ordered Na0.25Li1.75O (space group Imm2, no. 44) by HSE06 => average bond length from Na to its 3 closest atoms 2.165 Å